DFT results

With DFT (r2SCAN), we obtain for the (010) surface of Rh6Sn5Bi (P21/m) a surface formation energy of 1.37 J/m^2. Calculations on ZrAlTe (P4/nmm) with r2SCAN+rVV10, from the optical spectrum yield a free-carrier plasma energy of 4.27 eV. With r2SCAN, static, by perturbation theory, we obtain for Al2Ga10ZnAs2Se13 (Cm) a static Kurtz–Perry effective NLO coefficient dKP of 34.49 pm/V and a maximum co-polarised NLO coefficient d in the static limit of 44.54 pm/V. With r2SCAN+D4, we obtain for pilsenite (Bi4Te3) a density of 8.27 g/cm^3, a decomposition energy ΔEd (compound minus competing phases) of -6 meV atom⁻¹ and a density of states at the Fermi level of 0.02 per eV per atom. In experiments on it, the density is 8.45 g/cm³ (pilsenite). Calculations on ThTb3C2 (R-3m) with vdW-DF-cx yield an E_form of -0.30 eV atom⁻¹. With hybrid DFT (HSE06), we obtain for chalcopyrite SnBeN2 a calculated electronic band gap of 2.47 eV. With r2SCAN+rVV10, we obtain for the (01-18) surface of Si6O9N2 (R-3c) an ionization potential of 6.05 eV. Calculations on Au3La3As4 (I-43d) with r2SCAN, quasi-harmonic to first order yield an average linear CTE at 300 K (r2SCAN) of 15.2 10⁻⁶/K, a r2SCAN average linear TEC in the range 300–1000 K of 15.4 10⁻⁶/K, a thermodynamic Gruneisen parameter γth at T = 300 K from the r2SCAN meta-GGA of 2.26 and an isochoric temperature derivative of pressure at 300 K from r2SCAN of 3.82 MPa/K.